Computed values

- Na2FeIrO6 (space group No. 146): r2SCAN+U ρ 5.29 g/cm^3, energy relative to competing phases 46 meV per atom
- RuNb2O7 (space group No. 194): r2SCAN+rVV10 ρ 6.59 g/cm^3, energy relative to competing phases 223 meV per atom, E_coh 6.22 eV per atom
- Li2InAlGe2 (space group P-4m2): r2SCAN ρ 4.32 g/cm^3, energy relative to competing phases 6 meV per atom, E_coh 3.15 eV per atom
- Fr2RbSb (space group No. 216): r2SCAN+rVV10 ρ 5.72 g/cm^3, energy relative to competing phases 10 meV per atom
- BaFeTe3 (space group No. 2): r2SCAN ρ 5.41 g/cm^3, energy relative to competing phases 219 meV per atom, E_coh 3.40 eV per atom
- PS3 (space group No. 5): r2SCAN+rVV10 ρ 2.19 g/cm^3, energy relative to competing phases 57 meV per atom, E_coh 3.33 eV per atom
- Pt2CoAl (space group No. 123): r2SCAN ρ 14.32 g/cm^3, energy relative to competing phases 25 meV per atom, E_coh 5.57 eV per atom, DOS(EF) 0.27 per eV per atom
- YMo2Mn (space group No. 11): r2SCAN ρ 7.01 g/cm^3, energy relative to competing phases 100 meV per atom, E_coh 4.59 eV per atom, DOS(EF) 0.75 per eV per atom